Simulation summary

| Compound | Space group | Case | Method | Remark | Result |
|---|---|---|---|---|---|
| Ga4AlN3As2 | P1 | - | HSE06 | - | mean distance from Ga to its 2 nearest neighbours 2.006 Å |
| Pd3Ni3GeSi5 | P4mm | neutral Pd vacancy (next to 1 Ge and 5 Si), 48-atom cell | optPBE-vdW | - | density of states within about 0.4 eV of the Fermi level 0.316 states/eV per atom |
| PdNi7Ge2Si6 | Pm | neutral Ge interstitial, 32-atom cell | vdW-DF2 | - | density of states within about 0.4 eV of the Fermi level 0.327 states/eV per atom |
| PtRh3 | Pm-3m | Fe at the Rh position, on 1 of 24 sublattice sites | r2SCAN | - | lattice constant a 3.834 Å; mean distance from the doped site to its 12 nearest neighbours 2.694 Å; change in volume per atom -0.107 % |
| BiTl2ScS4 | P2/m | Se at the S position (6-fold site), on 1 of 16 sublattice sites | r2SCAN | - | calculated widest gap near the Fermi level 0.916 eV; calculated gap between filled and empty levels 0.916 eV |
| Zr2MnIr2CuAl2 | P-4m2 | Pt substituting for Ir (site 1 of 2), 1 in 8 | r²SCAN+rVV10 | - | substitution energy -0.14 eV |
| Al2V3Ti5N6 | P3m1 | Bi at the Ti position (site 2 of 5), x_Bi = 20% | HSE06 | - | density of states within about 0.4 eV of the Fermi level 0.257 states/eV per atom |
| HgDy(110) | Pm-3m | 7.8 Å thin film | r2SCAN | doubtful: the cells may be in different spin or electronic states, so their differences needn't come from the stated change | surface energy 0.28 J/m2 |
| ZrHfY2N4 | P2/m | neutral Hf-on-Zr antisite, 64-atom supercell | r2SCAN | - | mean outward shift of the defect site's first shell of neighbours -0.031 Å; largest shift of a host atom 0.031 Å |
| Mo2Ta(110) | P4/mmm | 6.7 Å thin film | LDA | - | density of states within about 0.2 eV of the Fermi level 1.196 states/eV per atom |
| SnAu2SrSe4 | I222 | - | PBEsol | - | lowest optical phonon at the zone centre (negative if imaginary) 21.83 cm⁻¹ |
| ScSbSe2Te | Cm | - | HISS+SOC | - | calculated smallest direct gap 1.256 eV |
| FeGa3Ba8Se4 | Cm | - | r2SCAN | - | density 4.715 g/cm³; mean distance to the nearest neighbour 3.104 Å; lattice constant a 9.562 Å; lattice constant b 9.189 Å; lattice constant c 13.68 Å; β of the conventional cell 100.1 ° |
| InZn7Ba2 | C222 | - | SG4 | - | density of states within about 0.4 eV of the Fermi level 0.618 states/eV per atom |
| AlNdGe2 | P-3m1 | - | PBEsol | - | net moment 0.88 μB/atom |
| Hf3RhCu2 | - | (110) film, about 9 Å thick ({110} on the underlying cubic axes), with Ag for the outermost Cu | r2SCAN | - | density of states within about 0.2 eV of the Fermi level 0.907 states/eV per atom |
| Bi2O2Te | I4/mmm | - | HSE06 | - | calculated band gap 0.32 eV |
| Bi2RbBr7(100) | P-1 | 14.7 Å thin film | vdW-DF3-opt1 | - | ionization energy 6.73 eV |
| Al4Cu2Ti3(001) | C2/m | 13.5 Å thin film | r2SCAN | - | calculated band gap 0.00 eV |
| NaKO | Cmmm | - | HSE06 | - | volume 20.8 Å³/atom |
| Co2HfB2(100) | I4/mmm | 3.4 Å thin film | r2SCAN | - | surface energy 3.41 J/m2 |
| NiLaO3 | R-3c | Cr at the Ni position, on 1 of 8 sublattice sites | optPBE-vdW | - | density of states within about 0.4 eV of the Fermi level 0.372 states/eV per atom; spin polarisation near the Fermi level 25.01 %; net spin moment of the cell 4.502 μB; largest spin moment on one atom 2.055 μB |
| PbSbO2I | Cmcm | - | revTPSS | doubtful | hole mass (harmonic mean over directions) 0.984 m_e |
| SnAgYTe3(110) | P21/m | 7.6 Å thin film | LDA | - | calculated band gap 0.95 eV |